Simulation summary

- Cr5W2 (I4/mmm): vdW-DF2 density of states within about 0.2 eV of the Fermi level 0.802 states/eV per atom
- ZrTaRu2 (P4/mmm), -1.2% strain applied along the [100] axis: r2SCAN+D3(BJ)-ATM density of states within about 0.2 eV of the Fermi level 0.739 states/eV per atom, mean Fermi velocity 3.845 10⁵ m/s, energy relative to the unstrained cell 2.301 meV/atom, uniaxial stress, positive in tension -3.788 GPa
- MgLaNi2Ga2 (P-3m1): r2SCAN meta-GGA density of states within about 0.2 eV of the Fermi level 0.561 states/eV per atom
- FeRh2Al3 (P4/mmm), under +3.6% shear between [100] and [001]: WC density of states within about 0.2 eV of the Fermi level 0.523 states/eV per atom
- La6Co2Ni (P-31m): HSE06 hybrid DFT density of states within about 0.2 eV of the Fermi level 0.680 states/eV per atom
- Ta2Ru (C2/m), -2.4% strain applied along the [100] axis: HSE06 hybrid DFT density of states within about 0.2 eV of the Fermi level 0.515 states/eV per atom, energy relative to the unstrained cell 7.235 meV/atom, uniaxial stress, positive in tension -5.440 GPa
- V3Fe2Pt (P3m1): DFT (PBEsol) density of states within about 0.2 eV of the Fermi level 1.330 states/eV per atom, spin polarisation near the Fermi level -2.13 %, largest spin moment on one atom 1.262 μB
- YScSe (P4/nmm), +1.6% (001) biaxial strain: r2SCAN meta-GGA density of states within about 0.2 eV of the Fermi level 0.782 states/eV per atom, energy relative to the unstrained cell 5.450 meV/atom, mean in-plane stress, positive in tension 2.495 GPa
- RhIn3 (Cmcm): DFT (PBEsol) density of states within about 0.2 eV of the Fermi level 0.348 states/eV per atom, energy relative to the P42/mnm structure 24.21 meV/atom
- Zr2Cr2CN3 (Imm2), constrained to the Zr2Mo2CN3 lattice: r2SCAN-L density of states within about 0.2 eV of the Fermi level 0.492 states/eV per atom, spin polarisation near the Fermi level 29.49 %, largest spin moment on one atom 1.338 μB
- GeSbTe3 (R3m), +3% (0001) biaxial strain: r2SCAN+rVV10 density of states within about 0.2 eV of the Fermi level 0.642 states/eV per atom, mean in-plane stress, positive in tension 1.929 GPa
- BaVS3 (Pm-3m), 6 GPa: DFT (PBEsol) density of states within about 0.2 eV of the Fermi level 0.507 states/eV per atom, spin polarisation near the Fermi level 15.54 %
- AgCu3S2 (R-3m), on the lattice of NaCu3S2: HSE06 hybrid DFT density of states within about 0.2 eV of the Fermi level 0.031 states/eV per atom
- UFe4Si4 (I4/m), +3.6% (001) biaxial strain, out-of-plane dimension fixed: MS0 (remark: not the ground state) density of states within about 0.2 eV of the Fermi level 0.747 states/eV per atom, spin polarisation near the Fermi level 46.45 %, largest spin moment on one atom 2.311 μB
- Mg2Ti4CN (P-3m1): r2SCAN-L density of states within about 0.2 eV of the Fermi level 0.659 states/eV per atom
- TiPt8 (I4/mmm), -3% strain applied along the [110] axis: OFR2 density of states within about 0.2 eV of the Fermi level 0.928 states/eV per atom
- Hf3Ta2C3N2 (I4/mmm): r2SCAN meta-GGA density of states within about 0.2 eV of the Fermi level 0.300 states/eV per atom, shear modulus (Hill average) 193.2 GPa, Young's modulus (Hill average) 474.2 GPa, elastic constant C11 542.8 GPa, elastic constant C12 215.9 GPa, elastic constant C13 129.7 GPa
- 2H-NbSe2 (P6_3/mmc), +1.5% strain applied along the [1-100] axis: HSE06+D3(BJ) density of states within about 0.2 eV of the Fermi level 0.737 states/eV per atom, energy relative to the unstrained cell 1.824 meV/atom, uniaxial stress, positive in tension 2.148 GPa
- CrB (Cmcm), under +1.5% shear between [001] and [010]: MS-PBEl density of states within about 0.2 eV of the Fermi level 0.596 states/eV per atom, mean Fermi velocity 3.613 10⁵ m/s, energy relative to the unstrained cell 1.330 meV/atom, shear stress 3.445 GPa
- Mo2In2C (P6_3/mmc): WC density of states within about 0.2 eV of the Fermi level 0.480 states/eV per atom
- Co2Pt2Ni3 (C2/m), +1.6% strain applied along the [010] axis: HSE03 density of states within about 0.2 eV of the Fermi level 0.346 states/eV per atom, spin polarisation near the Fermi level -34.62 %, largest spin moment on one atom 2.300 μB, energy relative to the unstrained cell 5.253 meV/atom, uniaxial stress, positive in tension -3.361 GPa
- Pd3Zn2In (P4/mmm), -3.6% uniaxial strain along [100], other dimensions held: r2SCAN meta-GGA density of states within about 0.2 eV of the Fermi level 0.313 states/eV per atom, energy relative to the unstrained cell 10.38 meV/atom, uniaxial stress, positive in tension -6.656 GPa
- Ni2Ge (P6_3/mmc): SCAN density of states within about 0.2 eV of the Fermi level 0.585 states/eV per atom
- PtInSi (P4/nmm), -0.75% strain applied along the [110] axis: DFT (PBEsol) density of states within about 0.2 eV of the Fermi level 0.322 states/eV per atom, energy relative to the unstrained cell 0.247 meV/atom, uniaxial stress, positive in tension -0.677 GPa